DFT results

At the r²SCAN-D4/SMD//B3LYP-D4 with 12 explicit outer waters level, [Cu(H2O)4]⁺(aq) + C2H3N3(aq) ⇌ [Cu(C2H3N3)(H2O)2]⁺(aq) + 2 H2O (ligand, in any protonation state: 1,2,3-triazole) (remark: the same calculation in ωB97M-V/SMD missed its lab check; the method's mean absolute error on like measurements is 1.9 log units) shows a log10 K_assoc at T = 25 °C of 5.9.
At the r²SCAN+rVV10 level, the etch step *HfCl3 + *O + HF(g) + H2O(g) → *HfCl3-F + *O-H + H2O(g) (HF splitting its H-F bond over HfCl3 and O, with H2O as the proton's relay) on chlorinated monoclinic HfO2(-111) holding 2.3 terminal Cl atoms and 6.9 bridging Cl atoms per nm² (1.31 nm² cell) (remark: not checked against measurements; a barrierless path may exist; a higher saddle may lie on the way; a lower path may exist; includes the strain of a crowded layer; the products lie above the transition state; the saddle covers only a later part of the step) shows an activation energy from the initial state of 1.08 eV and a transition-state energy vs. reactants at infinite separation of 0.01 eV.
At the RPBE ΔSCF on r²SCAN+rVV10 geometries level, a surface Ru atom (bonded to 9 Ru, and to C of the adsorbate; 0.1 Å above the adsorbate-free surface's top heavy atom; one of 2 alike) beside intact adsorbed benzotriazole on clean (0001) surface of ruthenium (coverage 0.99 per nm²) (remark: its lab check passed, but had no case like this) shows a Ru 3d5/2 core-level binding energy (CLBE, Fermi-level reference, aligned to one measured peak) of 279.60 eV and a XPS chemical shift of Ru 3d5/2 from the substrate component of -0.40 eV.
At the LAK on r²SCAN geometries level, a Ga atom (neighbours O at 1.85, 1.88, 1.90, 2.00 and 2.25 Å; nearest metal Zn at 2.88 Å; 3.88 Å from the defect) at an O vacancy (charge +1; the missing O was bonded to 3 Ga; nearest metals Ga at 1.7 Å, Ga at 1.9 Å, Ga at 2.2 Å, Ga at 3.4 Å and Ga at 3.5 Å) in amorphous oxide with a metal composition of In:Ga:Zn = 1:3:2 (remark: not checked against measurements; a learned potential made the glass; the isotropic part lacks core polarization; this form is never the stable one in HSE06) shows a ⁶⁹Ga isotropic HFC constant of 15.5 MHz, a ⁶⁹Ga hyperfine tensor principal component with the smallest absolute value of 14.6 MHz, an intermediate-magnitude principal value of the ⁶⁹Ga hyperfine tensor of 15.0 MHz and a ⁶⁹Ga hyperfine tensor eigenvalue of greatest magnitude of 16.9 MHz.
At the scalar-relativistic r²SCAN level, a free pair of neutral chlorine and germanium atoms (lowest electronic state found, spin-unrestricted) shows a net unpaired electron count at an internuclear distance of 1.1 Å of 1, a net unpaired electron count at an internuclear distance of 1.2 Å of 1, a net unpaired electron count at an internuclear distance of 1.3 Å of 1, a net unpaired electron count at an internuclear distance of 1.4 Å of 1, a net unpaired electron count at an internuclear distance of 1.5 Å of 1 and a net unpaired electron count at an internuclear distance of 1.6 Å of 1.
At the rev-vdW-DF2 level, CO2(a) → CO(a) + O(a) on the Rh(211) facet shows a breaking C-O bond distance at the TS of 1.89 angstrom, an imaginary frequency of the transition state (magnitude, rigid slab) of 419 1/cm, a transition-state net Bader charge of the adsorbate of -0.98 e and a zero-point energy contribution to the forward activation barrier of -0.05 eV.
At the TASK on r²SCAN geometries level, Mo-doped ZnO (P63mc, 6.25% of Zn sites substituted, 2.6×10²¹ cm⁻³) (periodic array of neutral dopants, at the undoped r2SCAN lattice, no spin-orbit coupling) (remark: not checked against measurements; dopant states pin the Fermi level, so the carrier count is an estimate) shows a mean energy of the lowest majority-spin Mo d level in the conduction band (above the valence band edge) of 3.36 eV, a bottom of the lowest majority-spin Mo d level in the conduction band (above the valence band edge) of 3.07 eV, a top of the lowest majority-spin Mo d level in the conduction band (above the valence band edge) of 3.62 eV, an occupation of the lowest conduction-band Mo d level in the majority spin channel of 65 % and a share on Mo of the lowest majority-spin Mo d level in the conduction band of 66 %.
At the r²SCAN on PBEsol geometries level, a random distribution of lutetium vacancies in Al3Lu (space group Pm-3m, no. 221) (5.8 per 100 lattice sites, or 23% of the Lu sites) shows an approximate percentage of the projected density of states at E_F on Lu atoms of 60 % and an approximate percentage of the projected density of states at E_F on Al atoms of 40 %.